## La5Rh2Bi (Fmmm), Pb substituting for Bi, 1 in 4
PBEsol results
substitution energy: 0.61 eV

## chalcopyrite AlCuSe2 (I-42d, #122), tantalum replacing copper, 1 in 8
AM05 results
net spin magnetisation per cell: 3.925 Bohr magnetons
largest local magnetic moment (spin contribution): 1.778 Bohr magnetons